Task: estimate the r2SCAN meta-GGA result for O vacancy in amorphous HfO2 stack with Ru(0001) electrodes (7.5 Å from the electrode's outer plane at interface 1, in the amorphous HfO2, at a site bonded to 3 Hf, 10.5×10¹³ per cm²) (remark: one site in one model; the defect moves or rebonds away from this site).
Answer: charge state q(EF = EF,electrode) 2 e, electrons donated by the defect to the electrode (Bader) 0.76 and shortest cross-vacancy Hf-Hf distance 3.60 Å

Task: estimate the HSE06 hybrid DFT result for an O vacancy in a stack of amorphous ZrO2 between TiN(001) electrodes with 5.2 more O per nm² (7.3 Å from the electrode's outer plane at interface 2, in the amorphous ZrO2, at a site bonded to 3 Zr, 8.6×10¹³ per cm²) (remark: one site in one model; the defect moves or rebonds away from this site; includes another atom's leaving its site; only metastable here).
Answer: charge state q(EF = EF,electrode) 2 e, electrons donated by the defect to the electrode (Bader) 0.73 and shortest cross-vacancy Zr-Zr distance 3.80 Å

Q: What does HSE06 hybrid DFT give for H on O's site in a stack of amorphous Al2O3 between Mo(110) electrodes with 6.2 more O per nm² (9.1 Å from the electrode's outer plane at interface 1, in the amorphous Al2O3, at a site bonded to 3 Al, 8.9×10¹³ per cm²) (remark: one site in one model)?
A: The charge state q(EF = EF,electrode) is 1 e, the electrons donated by the defect to the electrode (Bader) is 0.48, the nearest-neighbor distance of the H atom, to Al is 1.62 Å and the QTAIM atomic charge of H is -0.77 e.

Task: estimate the LAK result for V_O in an Mo(110)/m-HfO2(010)/Mo(110) stack with 5.6 extra O atoms per nm² (9.8 Å from the electrode's outer plane at interface 1, in the monoclinic HfO2, at a site bonded to 3 Hf, 9.4×10¹³ per cm²) (remark: one site in one model; another charge is nearly as low).
Answer: charge state q(EF = EF,electrode) 0.00 e and electrons donated by the defect to the electrode (Bader) 0.00